Calculated properties

bare Cu(111) surface relative to amorphous HfO<sub>2</sub> with 6.7 OH nm⁻², initial uptake of (cyclopentadienyl)tris(dimethylamido)hafnium after the inhibitor butanethiol (100 Pa; a layer with a one-molecule gap in each cell wherever it stays), precursor gas at 10 Pa; transition-state theory on rev-vdW-DF2//r²SCAN+rVV10 (no better than guessing on published processes) (remark: this method missed its lab check on sticking probabilities; first steps on ideal surfaces, not a film's selectivity; one patch of a glass that a learned potential made; this approach missed its lab check on selectivity; uptake on Cu(111) is rough; uptake on HfO2 is rough); log10 uptake rate on Cu(111) minus log10 uptake rate on HfO<sub>2</sub> at 150 °C: -26.3; log10 uptake rate on Cu(111) minus log10 uptake rate on HfO<sub>2</sub> at 250 °C: -20.4